We ran r²SCAN on YCuSi [P-6m2] (no spin) and found that its density is 5.31 g/cm³, its cohesive energy is 4.94 eV/atom and its states at Fermi level is 0.506 per eV per atom.
We ran r2SCAN+rVV10 on Mn2Rh2S5 [R3m] and found that its largest atomic moment is 4.19 μB and its lead of parallel spins over the best other order is -93 meV per magnetic atom.
When B3BaIr5 [P1] is calculated with r²SCAN, the net moment is 0.00 μB/atom.
We ran r2SCAN+U on Ni2O5Rh2 [C2/m] and found that its energy of formation is -0.99 eV/atom.
When CuB2O4 [I-42d] is calculated with r2SCAN+U+rVV10, the shear modulus is 115 GPa and the Young's modulus is 288 GPa.
When Cu3NiO6 [P1] is calculated with r2SCAN+U (remark: the magnetic order is undecided), the largest atomic moment is 1.09 μB, the magnetisation is 0.12 T and the lead of parallel spins over the best other order is 0.0 meV per magnetic atom.
We ran r²SCAN on AlMn3Y2 [R-3m] and found that its energy of formation is -0.23 eV/atom.
When a (100)-oriented O7P3 surface [Pnma] is calculated with r²SCAN, the surface energy is 0.07 J/m2.
We ran r2SCAN+rVV10 on MoSe3 [P212121] and found that its net moment is 0.00 μB/atom.
We ran r²SCAN on ClCsO4 [P4/nbm] and found that its net moment is 0.00 μB/atom.
When Mn3MoN4 [Pnma] is calculated with r²SCAN, the energy of formation is -0.55 eV/atom.
When Hg4SiO4 [P42/mmc] is calculated with r2SCAN+rVV10, the energy of formation is -1.11 eV/atom.
When HoO4V [P4/nbm] is calculated with r²SCAN, the density is 6.75 g/cm³ and the energy above competing phases is 76 meV/atom.
When Y2Cu2O5 [Pmmn] is calculated with r2SCAN+U, the density is 5.12 g/cm³ and the energy above competing phases is 55 meV/atom.
We ran r2SCAN+rVV10 on AgGeSb2 [P21/m] and found that its density is 6.79 g/cm³, its energy above competing phases is 73 meV/atom, its cohesive energy is 3.13 eV/atom and its states at Fermi level is 0.20 per eV per atom.
We ran HSE on GeMn2O4 [I-42d] and found that its computed least direct gap is 3.30 eV and its computed band gap with spin-orbit coupling is 3.21 eV.
When In2O6SnZn [Pcca] is calculated with r2SCAN+rVV10, the volume is 12.3 Å³/atom.
We ran r²SCAN on Ti2Mn3Fe [R-3m] and found that its energy of formation is -0.10 eV/atom.
We ran r2SCAN+rVV10 on Au3SbSe4 [P21/m] and found that its density is 8.92 g/cm³, its energy above competing phases is 99 meV/atom and its cohesive energy is 3.18 eV/atom.
We ran r²SCAN on Mn2NiZn [Fm-3m] and found that its volume is 13.2 Å³/atom.
When MgSi3 [R-3m] is calculated with r²SCAN, the net moment is 0.00 μB/atom.
We ran r2SCAN+U on GaO3V [R3c] (remark: not an altermagnet) and found that its spin polarisation of a current along its best direction is 0.00 %, its largest altermagnetic splitting is 0.00 eV and its mean altermagnetic splitting is 0.000 eV.
We ran r2SCAN+U on Cr2NbO6 [P21/c] and found that its volume is 10.4 Å³/atom.
We ran r²SCAN on CuNiF7 [P-1] and found that its computed least direct gap is 0.34 eV.